DFT results

- AlGaInN3 (space group Cm): DFT (PBEsol) (remark: doubtful: it includes the strain energy of another functional's geometry) mixing enthalpy with respect to Cm InGa2N3 and Cm InAl2N3 -2.300 meV atom⁻¹